Simulation summary

Al$_{3}$Ga$_{4}$Sb$_{7}$ (P1), neutral Al vacancy defect (site 1 of 2), vs. pure elements, 28 atoms/cell
functional: SCAN
remark: doubtful: it includes the strain energy of another functional's geometry
formation energy: 2.63 eV

Ni$_{6}$Pt$_{2}$Fe$_{6}$CoMn (Cm)
functional: GGA-PBEsol
formation energy: -0.01 eV/atom

SnZnPAs (I2$_{1}$2$_{1}$2$_{1}$)
functional: PET-OMAD-S (machine-learned potential)
bulk modulus: 64 GPa

ordered Ga$_{0.5}$Al$_{0.5}$As (P$\bar{3}$m1), substitutional Si on the Ga site, on 1 of 9 sublattice sites
functional: r²SCAN
lattice constant a: 3.771 Å
lattice constant c: 6.039 Å
mean distance from the doped site to its 6 nearest neighbours: 2.632 Å
change in volume per atom: -0.429 %

InBi$_{3}$Se$_{6}$ (P2$_{1}$/m)
functional: r²SCAN
lattice constant a: 12.51 Å
lattice constant b: 4.164 Å
lattice constant c: 12.73 Å
β of the conventional cell: 100.9 °

Zr5MnSb2 (I4/mcm), (100) surface, 11.0 Å film
functional: HSE
remark: doubtful: it includes the strain energy of another functional's geometry
surface energy: 1.49 J/m2

GaGe$_{2}$Sb(110) surface (I$\bar{4}$2d), 4.2-Å-thick slab
functional: GGA-PBEsol
remark: doubtful
density of states within about 0.2 eV of the Fermi level: 0.162 states/eV per atom

ordered Ga$_{0.875}$Al$_{0.125}$Sb (Pmm2), neutral Ga vacancy defect (site 2 of 5), vs. pure elements, 32 atoms/cell
functional: PET-OMat-S (machine-learned potential)
formation energy: 1.95 eV

AuSr$_{4}$N$_{2}$I (R$\bar{3}$m), neutral Sr vacancy defect (site 2 of 2), calculated in a cell of 32 atoms
functional: r2SCAN+D3(BJ)
calculated widest gap near the Fermi level: 0.331 eV
calculated gap between filled and empty levels: 0.089 eV

Ga$_{2}$In$_{3}$PSb$_{4}$ (Imm2)
functional: r²SCAN
lattice constant a: 4.411 Å
lattice constant b: 4.424 Å
lattice constant c: 31.38 Å
density: 5.434 g/cm³
mean distance to the nearest neighbour: 2.683 Å
shortest distance between two atoms: 2.514 Å

Sc2ZrS3 (P63/mmc), Hf substituting for Zr, 1 in 6
functional: GGA-PBEsol
substitution energy: 0.47 eV

BaCuS2 (P4/mmm)
functional: SevenNet-0 (machine-learned potential)
elastic constant C44: 20.89 GPa
Poisson's ratio (Hill average): 0.319
longitudinal speed of sound in a polycrystal: 4.159 km/s
transverse speed of sound in a polycrystal: 2.143 km/s
elastic Debye temperature: 245.4 K